Calculated properties

* half-Heusler yttrium palladium bismuthide, +2% uniaxial strain along [110]: PET-MAD-S 1.6 (machine-learned potential) E(ε) − E(0) 3.193 meV/atom, tension-positive uniaxial stress 2.025 GPa
* Li4InGe in P-6m2: GGA-PBE formation energy from the elements -0.25 eV atom⁻¹
* ZrS2 in Fm-3m: WC (remark: doubtful) DOS within ~0.2 eV of EF 0.193 states/eV per atom
* Nb6AsP5 in Cm: GGA-PBE calculated band gap 0.00 eV